Computed values

the interface between Sc0.6Al0.4O1.5 and 4H-SiC was studied in r2SCAN with hybrid band edges (remark: a learned potential made the glass; this method failed a lab check: barrier for electrons), where its conduction band offset (Sc0.6Al0.4O1.5 relative to 4H-SiC) equals 1.198 eV.